First-principles data

formula, functional, "d_TS(Al-Br), breaking bond [angstrom]", "ν‡ (magnitude of the imaginary frequency, fixed slab) [cm-1]", net Bader charge on the adsorbate in the activated complex [e], ZPVE correction to the forward barrier height [eV]
Al(N(CH3)2)Br2* → Al(N(CH3)2)Br* + Br* on the Al-terminated Al3Ta(110) surface, rev-vdW-DF2, 3.40, 37, -1.20, -0.02
AlBr2(ads) → AlBr(ads) + Br(ads) on Al-terminated γ-TiAl(110), rev-vdW-DF2, 3.27, 43, -1.02, -0.01